compound & case & theory & remark & shortest N-Ga bond length between adsorbate and surface [Å] & shortest donor-H-to-acceptor distance in N-H···F hydrogen bonds from the adsorbate [Å] & largest change in carbon-nitrogen bond length on adsorption [Å] & largest change in nitrogen-hydrogen bond length on adsorption [Å] & largest adsorption-induced change in C-C bond length [Å] \\
\hline
aniline adsorbed on fluorinated β-Ga2O3(010), with 2.9 terminal F and 8.7 bridging F per nm² & coverage 0.73 per nm², intact & r²SCAN+rVV10 & the surface is metastable, as it has a lower form; a bond of the surface opens & 1.97 & 1.70 & 0.074 & 0.031 & -0.012 \\